RPBE on r2SCAN+rVV10 geometries predicts that one Ti atom on suspended single-layer 1H-MoSe2 with a vacancy cluster of one Mo plus its six nearest-neighbour Se atoms (remark: not checked against measurements; may not be converged; the empty opening is metastable; leaving the opening costs more) has a barrier to pass through the sheet from its deepest site of 0.69 eV.

r2SCAN+rVV10 predicts that Mn single atom on pristine GaSe monolayer, free-standing (remark: not checked against measurements) has a barrier to pass through the sheet from its deepest site of 1.18 eV.

rev-vdW-DF2 on r2SCAN+rVV10 geometries gives one Mo atom on free-standing monolayer 1T-TiS2 with one S vacancy in the upper face (remark: not checked against measurements; assumes that the spin changes freely) a barrier to pass through the sheet from its deepest site of 1.55 eV.

r2SCAN+rVV10 predicts that Rh adatom on a free-standing GaSe monolayer containing a single top-layer Se vacancy (remark: not checked against measurements; leaving the opening costs more) has a barrier to pass through the sheet from its deepest site of 3.95 eV.

rev-vdW-DF2 on r2SCAN+rVV10 geometries predicts that one Mn atom on free-standing monolayer GaS with one S vacancy in the upper face (remark: not checked against measurements; leaving the opening costs more) has a barrier to pass through the sheet from its deepest site of 2.60 eV.

r2SCAN+rVV10 predicts that one Ir atom on free-standing pristine monolayer 1H-WSe2 (remark: not checked against measurements) has a barrier to pass through the sheet from its deepest site of 1.50 eV.

r2SCAN+rVV10 gives one Mo atom on free-standing pristine monolayer 1H-MoS2, at 4% biaxial tension (remark: not checked against measurements; may not be converged; assumes that the spin changes freely) a barrier to pass through the sheet from its deepest site of 1.77 eV.

HSE06+rVV10 on r2SCAN+rVV10 geometries predicts that Cr adatom on a free-standing InSe monolayer containing a single top-layer Se vacancy (remark: not checked against measurements) has a barrier to pass through the sheet from its deepest site of 1.02 eV.

rev-vdW-DF2 gives one Mo atom on free-standing monolayer 1H-TaS2 with O in place of one S of the upper face (remark: not checked against measurements) a barrier to pass through the sheet from its deepest site of 2.86 eV.

RPBE on r2SCAN+rVV10 geometries gives single V atom on freestanding pristine monolayer WSe2 in the 1H phase (remark: not checked against measurements; the top is a crossing of two electronic states; assumes that the spin changes freely; a lower state that displaces an atom of the sheet isn't counted) a barrier to pass through the sheet from its deepest site of 1.11 eV.

RPBE on r2SCAN+rVV10 geometries predicts that one Ir atom on free-standing graphene with a divacancy whose 4 rim atoms each carry one H (remark: not checked against measurements; leaving the opening costs more; a lower state that displaces an atom of the sheet isn't counted) has a barrier to pass through the sheet from its deepest site of 1.74 eV.

r2SCAN+rVV10 gives single Ta atom on free-standing monolayer 1H-MoTe2 with a single Mo vacancy (remark: not checked against measurements; leaving the opening costs more) a barrier to pass through the sheet from its deepest site of 7.47 eV.

HSE06+rVV10 on r2SCAN+rVV10 geometries predicts that Co single atom on pristine GaSe monolayer, free-standing (remark: not checked against measurements) has a barrier to pass through the sheet from its deepest site of 1.60 eV.

HSE06+rVV10 on r2SCAN+rVV10 geometries gives Zn adatom on a free-standing GaS monolayer containing a single top-layer S vacancy (remark: not checked against measurements; a lower state that displaces an atom of the sheet isn't counted) a barrier to pass through the sheet from its deepest site of 1.94 eV.

r2SCAN+rVV10 on rev-vdW-DF2 geometries predicts that single Zr atom on free-standing monolayer 1H-TaS2 with a single Ta vacancy (remark: not checked against measurements; leaving the opening costs more; noisy, as this method makes the sheet falsely magnetic) has a barrier to pass through the sheet from its deepest site of 3.78 eV.

RPBE on r2SCAN+rVV10 geometries gives one Sn atom on free-standing monolayer 1H-WSe2 with one W vacancy (remark: not checked against measurements; assumes that the spin changes freely; leaving the opening costs more) a barrier to pass through the sheet from its deepest site of 1.88 eV.